Simulation summary

We ran r2SCAN-D4/SMD//B3LYP-D4 on Si-Si bond oxidation by peracetic acid in water (Si cluster model SiH₂(OH)-Si(OH)₃) (3 further explicit waters, etchant at 1 mol/L, multistep oxidation) (remark: this method missed its lab check; the change with temperature is unreliable) and found that its log₁₀(k_TST/s⁻¹) per bond (80 °C, [etchant] = 1 M) is 1.9.
When O vacancy in the vicinity of the a-InGaZn₄O₇/a-Al₂O₃ interface (0.2 Å into the amorphous InGaZn4O7 from interface 2, total charge +1, reaction: H in the O vacancy → the vacancy + H on a nearby anion) is calculated with r2SCAN + transition-state theory with a kT/h prefactor (remark: one path at one site in one model; may include a change elsewhere in the stack; not checked against measurements), the log10(kf/s⁻¹) with zero-point energy correction at 125 °C is -4.7 and the log10(kf/s⁻¹) with zero-point energy correction at 400 °C is 2.7.
When the C–Hf complex (C_Si–Hf_Si) in β-Si₃N₄ (space group P6₃/m) (charge +1, C1 symmetry, local vibrational mode: the highest of 3, mainly a stretch of N-C) is calculated with r²SCAN, the harmonic isotope shift ν(¹³C) − ν(¹²C) for substitution of the defect C atom is -32.7 cm⁻¹ and the ν_harm(¹⁵N) − ν_harm(¹⁴N) for substitution of one N at a distance of 1.35 Å from the defect C is -11.9 cm⁻¹.
When Mo(NMe2)4 adsorbed on amorphous SiO2 with 4.1 F per nm² (coverage 0.69 per nm², intact) is calculated with r2SCAN+rVV10 (remark: one small patch, and a learned potential made the glass; the surface is metastable, as it has a lower form; at best metastable, as a reacted form is lower in r2SCAN+rVV10), the shortest Mo(adsorbate)-F(surface) bond length is 2.31 Å, the shortest N(adsorbate)-Si(surface) bond length is 1.96 Å, the largest change in Mo-N bond length on adsorption is 0.232 Å and the largest change in C-N bond length on adsorption is 0.029 Å.
We ran HSE on Nb on Si's site in 4H-SiC (space group P63mc) (on the quasi-cubic site of Si, net spin 0 μB at charge +1 and 1 μB at charge 0) and found that its transition level ε(0/+) measured from the VBM is 2.10 eV and its transition level ε(0/+) measured down from the CBM is 1.04 eV.
We ran HSE on LuPd₂Ge (space group Pnma) (r2SCAN structure, axes c < b < a) and found that its ballistic conductance per unit area across the (111) plane is 0.212 ×10¹⁵ S/m².
We ran HSE06 on r2SCAN+rVV10 geometries on w-ZnO:Ca with Ca at 33.3% of cation sites (stress-free, one quasi-random Zn32Ca16O48 cell) (remark: this method missed its lab check) and found that its calculated energy band gap (counting any defect levels) is 3.31 eV.
When the ligand transfer F* + Si(CH3)4 → CH3* + SiF(CH3)3, which hands CH3 to a top Sr atom (originally bonded to 7 F) on SrF2(111) (1.29 nm² cell) is calculated with r2SCAN+rVV10, the zero-point vibrational energy correction to the barrier from the adsorbed state is -0.07 eV, the ΔZPE of the transition state relative to the separated reactants is -0.06 eV, the zero-point correction to the adsorption energy before reaction is 0.01 eV and the zero-point vibrational energy correction to the overall reaction energy, separated reactants to separated products is -0.07 eV.
When one added water molecule (whole or as two hydroxyls) in amorphous InGaZnO4 (cooled at 3 K/ps) (at a site beside a void where it rests at charge 0 as two hydroxyls, with O bonded to Ga at 1.92 Å, Zn at 1.96 Å, and O bonded to Ga at 1.92 Å, Zn at 2.06 Å, In at 2.28 Å, Fermi level at the conduction band minimum, against water vapour) is calculated with HSE (remark: a learned potential made the glass; not checked against measurements, and a related check on crystals missed; without dispersion; one site in one model), the formation energy at charge 0 is -1.28 eV.
When an O atom (bonded to 3 In and 1 Zn; 3.90 Å from the defect) at interstitial H (charge +1; as a hydroxyl; nearest metals In at 2.6 Å, In at 2.6 Å, In at 3.0 Å, Ga at 3.2 Å and In at 3.8 Å) in amorphous In-Ga-Zn oxide (In:Ga:Zn = 3:1:1) is calculated with r²SCAN (remark: not checked against measurements; a learned potential made the glass; without the cell's charged background, about 0.2 eV higher per unit of positive charge; with the core hole its sign may differ), the initial-state O 1s binding energy relative to the average for oxygen in the defect-free film is 0.38 eV and the initial-state ΔBE(O 1s) vs. the same atom without the defect is 0.15 eV.
We ran LAK on r2SCAN geometries on an In atom (with a share of the trapped electrons; neighbours O at 2.16, 2.18, 2.20, 2.22 and 2.33 Å; nearest metal Zn at 3.13 Å; 1.8 Å from the defect) at an O vacancy (charge 0; the missing O was bonded to 2 In and 1 Ga; nearest metals In at 1.7 Å, In at 1.8 Å, Ga at 2.4 Å, In at 3.0 Å and Ga at 3.4 Å) in amorphous In-Ga-Zn oxide (In:Ga:Zn = 3:2:1) (remark: such values missed their lab check, which had only other elements; a learned potential made the glass) and found that its quadrupole coupling constant C_Q of ¹¹⁵In is -142 MHz and its electric field gradient asymmetry parameter is 0.65.
We ran ωB97M-V//ωB97X-D3(BJ) on loss of O⁺ from gas-phase AsO₂Br⁺ leaving neutral AsOBr (remark: not checked against measurements) and found that its energy of dissociation at 0 K is 5.26 eV.
When gaseous CrCl3⁺ (triplet, cation of: chromium trichloride) is calculated with r2SCAN-D4//ωB97X-D3(BJ), the electronic energy of the S = 2 state relative to the S = 1 state is 1.10 eV.
When a C atom (bonded to 2 H, N and C; C-N 1.41 Å, C-C 1.52 Å) of intact adsorbed trimethyl(pyrrolidino)silane on Ru(0001), with a quarter layer of O in hcp hollows (2×2) (coverage 0.99 per nm²) is calculated with RPBE ΔSCF on r2SCAN+rVV10 geometries (remark: not checked against measurements), the core-level C 1s binding-energy shift (relative to C bonded to 2 H, N and C in gaseous SiMe3(NC4H8), after adding the adsorbate-free surface's work function) is -0.84 eV.
When interstitial H near the interface of SiO2 on Si(110) (5.2 Å into the amorphous SiO2 from interface 2, bonded to 1 O at charge +1, bonded to 1 Si at charge -1) is calculated with HSE (remark: one site in one model; one charge is only metastable; this method missed its lab check), the Et − Ev (+1/-1), Si is 1.15 eV, the E_CBM(Si) − ε(+1/-1) is -0.02 eV, the ε(+1/-1) − E_VBM, a-SiO₂ is 4.74 eV and the trap level (+1/-1) below EC of a-SiO₂ is 2.73 eV.
We ran r2SCAN molecular dynamics on one impact of a neutral 25 eV O atom on bare Cu(111) (incident along the normal, aimed at a point 0.1 Å from the highest Cu atom, on a line that passes 0.10 Å from Cu at the top and 1.36 Å from Cu 2.1 Å below the top, slab at 0 K, depths below the host's highest atom, negative above it) (remark: one trajectory, not a mean) and found that its ΔE_pot(t = 0.5 fs) is 0.35 eV, its ΔE_pot(t = 4.1 fs) is -1.33 eV, its ΔE_pot(t = 7.6 fs) is -2.82 eV, its ΔE_pot(t = 12.2 fs) is 19.91 eV, its ΔE_pot(t = 13.5 fs) is 10.69 eV and its ΔE_pot(t = 19.1 fs) is -1.57 eV.
We ran GGA-PBEsol on randomly placed Al atoms on Lu sites in Al2Lu (space group Fd-3m) (5.9 per 100 lattice sites, or 18% of the Lu sites) and found that its ρ is 6.02 g/cc and its volume change relative to the perfect crystal with the same number of lattice sites (uncertainty at least 0.5 percentage points) is -1.7 %.
We ran LDA on a (110) superlattice of rock-salt MgO and BeO (7 and 1 cation planes in turn, stress-free, space group Pm, pseudocubic axes a ≤ b, single domain at 0 K and fixed strain) (remark: not checked against measurements; r2SCAN+rVV10 misses the rise in permittivity seen in real (Be,Mg)O films) and found that its lowest eigenvalue of ε(0) is 8.89, its intermediate principal static relative permittivity is 9.15 and its largest eigenvalue of the static dielectric tensor is 9.97.
We ran RPBE//rev-vdW-DF2 on Ru(acac)3 adsorbed on Al-terminated RuAl(100) precovered with 1.2 acac per nm² (1.61 nm² cell, acac: acetylacetonate) (remark: the same calculation in rev-vdW-DF2 missed its lab check on clean surfaces) and found that its adsorption energy E_ads (negative = bound) is -0.52 eV and its ΔE_ads relative to the clean surface (positive = weaker adsorption) is 0.35 eV.
When MoCl5 adsorbed on a full inhibitor layer of 3-hexyne (bound by hexyne + H* → C6H11*; 2.7 per nm²), less one molecule per cell, on amorphous TiO2 with 4.1 OH per nm² (1.46 nm² cell) is calculated with transition-state theory on optB88-vdW//r2SCAN+rVV10 (remark: not checked against measurements; one patch of a glass that a learned potential made; with estimated vibrations), the Arrhenius activation energy of molecular desorption at 400 °C is 1.36 eV, the common logarithm of k_des in s⁻¹ for the molecularly adsorbed species leaving intact at 250 °C is 3.9, the common logarithm of k_des in s⁻¹ for the molecularly adsorbed species leaving intact at 400 °C is 6.9 and the common logarithm of k_des in s⁻¹ for the molecularly adsorbed species leaving intact at 550 °C is 8.7.
We ran transition-state theory on optB88-vdW//r2SCAN+rVV10 on Mo(CO)6 adsorbed on a full inhibitor layer of 1-hexyne (bound by BuCCH → C6H9* + ½ H2; 5.4 per nm²), less one molecule per cell, on clean (110) facet of W (1.48 nm² cell, gas at 10 Pa) (remark: not checked against measurements; its electronic state is in doubt; with estimated vibrations) and found that its log10 of the fractional coverage of physisorbed or chemisorbed intact molecules in equilibrium with the gas at 250 °C, not counting reactions is -7.5.
When the conversion of adsorbed CH₂C(CH)O and adsorbed oxygen into adsorbed CH₂C(C)O and adsorbed OH on Rh(111) is calculated with optB88-vdW//rev-vdW-DF2 (remark: not checked against measurements), the ΔEr (each adsorbed species calculated separately) is 0.23 eV.
We ran DD-RSH-CAM on Co at the Be position (Co_Be) in wurtzite BeO (space group P6₃mc) (remark: a charge may not be stable; this method missed its lab check) and found that its lowest thermodynamically stable charge state is -3 e.
We ran B2GP-PLYP-D3(BJ)//ωB97X-D3(BJ) on gaseous Co(MeCp) (name: (methylcyclopentadienyl)cobalt) (remark: not checked against measurements) and found that its vertical first electron affinity is 0.74 eV, its adiabatic electron affinity (EA_a) is 0.77 eV and its vertical photodetachment energy of the anion is 0.82 eV.